Computed values

1. the gas-phase abstraction CoCl2 + SiH3 → CoCl + SiH3Cl: r²SCAN-D4//ωB97X-D3(BJ) (remark: the same calculation in ωB97M-V missed its lab check on activation energies; the saddle lies below the separated products; part of the path wasn't followed, so the barrier may be higher) transition-state enthalpy at 298 K (relative to the separated reactants, triplet path) -147.6 kJ/mol
2. the reaction SiClN(C(CH3)(NCH3))(CH3)* → Me-amd* + SiCl* on Ru/Si-terminated CsCl-type RuSi(110), Me-amd: N,N'-dimethylacetamidinate: r²SCAN+rVV10//rev-vdW-DF2 (remark: the same calculation in rev-vdW-DF2 missed its lab check) intrinsic activation energy of the surface step, from the adsorbed reactant 0.47 eV
3. Cl-covered Si(001)-2×1, band of the antisymmetric Ge-H stretch of GeH3 bonded to Ge (2 modes per cell) at the reacting site after the step GeH4(g) + Cl* → GeH3* + HCl(g) (at a surface Ge atom next to Si), 2.4 nm² cell: DFT (PBEsol) (remark: the product may have lower forms) mean internuclear distance r of the bonds taking part in the stretch 1.530 Å
4. NiYSi (space group #62), r2SCAN structure, axes b < a < c: DFT (r2SCAN) ρ₀λ product along a (constant mean free path approximation) 23.7 ×10⁻¹⁶ Ω m², ρλ along the b axis at constant λ 9.91 ×10⁻¹⁶ Ω m², resistivity–mean free path product for transport along c, constant-λ approximation 21.7 ×10⁻¹⁶ Ω m², resistivity × mean free path (constant MFP, based on direction-averaged conductivity) 15.9 ×10⁻¹⁶ Ω m²
5. vacancy-compensated Cr-doped Pca2₁ Hf0.5Zr0.5O2, Cr on 18.8% of cation sites and vacancies on 4.69% of O sites, stress-free, one quasi-random Hf13Zr13Cr6O61 cell: DFT (r2SCAN) (remark: not checked against measurements; uncertain, as one strain is very soft) polycrystalline bulk modulus in the Hill approximation 140 GPa, shear modulus (Voigt–Reuss–Hill average) 67 GPa
6. gaseous AlMe2(OMe), name: methoxodimethylaluminium: PBE0-D3(BJ)//ωB97X-D3(BJ) (remark: not checked against measurements; the ion is at best metastable) adiabatic electron affinity Eea 0.00 eV, VDE (anion) 0.77 eV
7. GaN (wurtzite), Li content 4.17% and Zr content 8.33% of cation sites, stress-free, one quasi-random Ga42Zr4Li2N48 cell: DFT-LDA (remark: the same calculation in r2SCAN+rVV10 missed its lab check) ordinary component of the high-frequency dielectric tensor, E ⊥ c 5.97, high-frequency relative permittivity ε∞ along c 6.17
8. single Ru adatom on Ta(110) with Sb in a quarter of its top layer: transition-state theory on r²SCAN+rVV10 (remark: not checked against measurements; probably depends on the cell's size; the added element's arrangement is assumed) single-path hopping rate in the most favorable direction at 25 °C 1.3e-06 s⁻¹, single-path hopping rate in the most favorable direction at 100 °C 0.0061 s⁻¹, single-path hopping rate in the most favorable direction at 250 °C 98 s⁻¹, single-path hopping rate in the most favorable direction at 400 °C 21000 s⁻¹
9. amorphous SiO2 with 4.1 OH per nm², reaction O-[C5H13O2Si]* + Mo(NtBu)2(NMe2)2 → O-Mo(NtBu)2(NMe2)* + [C5H13O2Si]NMe2 (Mo(NtBu)2(NMe2)2 = bis(tert-butylimido)bis(dimethylamido)molybdenum) at a full inhibitor layer of trimethoxy(propyl)silane (bound by Si(nPr)(OMe)3 + H* → SiC5H13O2* + CH4O; 2.8 per nm²), 1.45 nm² cell: ωB97M-V//r²SCAN+rVV10 (remark: not checked against measurements; from a constrained structure, not a true saddle; one patch of a glass that a learned potential made; the slab has a lower form) saddle-point energy relative to the isolated reactants 3.55 eV, activation barrier from the adsorbed state 4.51 eV
10. W (tungsten) (space group #229), in shear on (123) along [-1-11], other stresses relaxed: DFT (r2SCAN) linear-elastic shear modulus 173 GPa
11. rocksalt MgO with 2 Mg replaced by Be in a supercell of 16 formula units, one quasi-random cell, (111) film at -2% biaxial strain, space group P1, pseudocubic axes a ≤ b ≤ c: DFT-LDA (remark: the same calculation in r2SCAN+rVV10 missed its lab check; r2SCAN+rVV10 missed a lab check of how strain shifts anatase's soft mode) soft-mode frequency (E ∥ a) 403 cm-1, b-axis soft-mode frequency 490 cm-1, ω_soft (E ∥ c) 411 cm-1, fractional soft-mode contribution to ε_ion along a 0.12, soft-mode share of the b-axis lattice permittivity 0.10, relative contribution of the soft mode to the lattice dielectric constant along c 0.13
12. amorphous GaZnO_x (Ga/Zn = 1/2), H atom (of a hydroxyl; nearest O at 0.969 and 2.31 Å; its O has Ga at 1.92 Å (which has 4 O), Zn at 1.98 Å (4 O)) at interstitial H (charge -1; as a hydroxyl; nearest metals Ga at 2.3 Å, Zn at 2.4 Å, Ga at 2.7 Å, Ga at 2.8 Å and Zn at 2.9 Å): HSE06 on r²SCAN geometries (remark: such values missed their lab check, which had only other elements; a learned potential made the glass; metals trap two of the electrons, and in HSE06 such forms are almost never as stable as charge +1) ²H C_Q 0.290 MHz, asymmetry parameter η of the electric field gradient tensor 0.05
13. Br transfer from adsorbed MoBr4 to the Mo/Si-terminated tetragonal MoSi2(110) surface to give MoBr3* and Br*: r²SCAN+rVV10//rev-vdW-DF2 (remark: the same calculation in rev-vdW-DF2 missed its lab check; the top lies below the separated reactants or products) intrinsic activation energy of the surface step, from the adsorbed reactant 0.45 eV, apparent activation barrier, referenced to the gas-phase reactant -5.03 eV
14. gas-phase dissociative ionization e⁻ + RhCp(py) → Rh(py) + Cp⁺ + 2 e⁻, py: pyridine: ωB97M-V//ωB97X-D3(BJ) (remark: not checked against measurements) thermochemical threshold at 0 K 11.97 eV
15. asymmetric 21.8° grain boundary (1 -5 3)/(1 -17 5) (Σ21) in L12 Al3Sc: r²SCAN + Landauer transport (remark: this method missed its lab check on pure metals' clean boundaries) areal resistance 1.65 fΩ m², mean electron reflection probability for incidence from the (1 -5 3) grain 48.2 %, mean electron reflection probability for incidence from the (1 -17 5) grain 48.8 %, G/A (Landauer) 0.2945 ×10¹⁵ S/m²
16. reaction Rh(C2H4)2(Cp)* → Rh(C2H4)2* + (Cp)* on Al/Rh-terminated RhAl(110): harmonic transition-state theory on optB88-vdW//rev-vdW-DF2 (remark: the same calculation in rev-vdW-DF2 missed its lab check on barriers; the saddle is mainly another motion than the bond's breaking) log10 k_fwd (s⁻¹) at 200 °C 1.6, log10 k_fwd (s⁻¹) at 300 °C 3.5, log10 k_fwd (s⁻¹) at 400 °C 4.8, log10 kb (s⁻¹ per site, unit coverages) at 300 °C -10.0, log10 of the reactive sticking probability at 300 °C -6.8
17. gas-phase electron-impact dissociative ionization SnH3F + e⁻ → H⁺ + SnH2F + 2e⁻: PBE0-D3(BJ)//ωB97X-D3(BJ) (remark: not checked against measurements) thermochemical threshold at 0 K 16.70 eV
18. OCHCHCO adsorbed on the Co (0001) facet: detailed balance with unit sticking on r²SCAN+rVV10//rev-vdW-DF2 (remark: the same calculation in rev-vdW-DF2 missed its lab check on binding energies) log₁₀ of the desorption rate coefficient in s⁻¹ at 200 °C -6.0, log₁₀ of the desorption rate coefficient in s⁻¹ at 300 °C -1.6, log₁₀ of the desorption rate coefficient in s⁻¹ at 400 °C 1.4
19. cleavage of oxygen from surface-bound CH3C(O)CHC(C)O, with CH3C(O)CHCC and O both staying adsorbed, on CoSi2(111) terminated by silicon: rev-vdW-DF2 (remark: not checked against measurements; the surface itself rearranges) ΔE of reaction with adsorbates at infinite separation 0.28 eV
20. the gas-phase dissociative electron attachment e⁻ + SnH(OH)2 → Sn(OH)2 + H⁻: r²SCAN-D4//ωB97X-D3(BJ) (remark: not checked against measurements) thermochemical threshold at 0 K 0.34 eV
21. hydroxylated m-HfO2(-111) slab with 2.3 singly coordinated and 2.3 bridge-bonded OH groups per nm² of surface, surface Hf atom (bonded to 6 O, and to O of the adsorbate; 1.9 Å below the adsorbate-free surface's top heavy atom; one of 2 alike) beside the adsorbed product of the step Mo(CO)6 → Mo(CO)5* + CO, coverage 0.76 per nm²: PBEsol ΔSCF on r²SCAN+rVV10 geometries (remark: its lab check passed, but had no case like this; its calibration, in a metal, may not carry over; the product may have lower forms; less sure for a transition metal in a compound) Hf 4f7/2 binding energy (referenced to the vacuum level of the adsorbate-free surface, calibrated to one measured line) 21.14 eV
22. aqueous Y(OH)2(H2O)-OY(OH)2(H2O) + HF + H3O⁺ reaction (Y–O cleavage, Y2O3 cluster model), 3 further explicit waters, etchant at 1 mol/L, its parts already together, a path on which the metal first binds the new group: LC-ωPBE-D3(BJ)/SMD//B3LYP-D4 (remark: this method missed its lab check; in ωB97M-V/SMD it lies below a neighboring minimum, so is no barrier from that side; includes the metal's uptake of water; the metal may hold too few waters; forms with a further bridge, which can be much lower, were left out) TS3 free energy vs. free reactants (Y-O bond rupture, 25 °C) -151.2 kJ/mol
23. the reaction C2H2* → CHC* + H* on Rh(211): r²SCAN+rVV10//rev-vdW-DF2 (remark: not checked against measurements; the slab's lower magnetic state isn't used) ΔE of reaction with adsorbates at infinite separation -0.50 eV
24. the first transition state in the aqueous cleavage of the Si-N bond of Si(NH2)2(OH)-NHSiH3 (a cluster model of silicon nitride) by water (helped by HF), 3 further explicit waters, etchant at 1 mol/L, associative path; at this point: Si-O forms: ωB97M-V/SMD//B3LYP-D4 Wiberg bond index (WBI) for the Si-N bond to the departing group 0.77, IAO charge on the central Si atom 1.80 e, leaving-nitrogen IAO charge -1.21 e, Wiberg bond index (WBI) for the incipient Si–O bond 0.16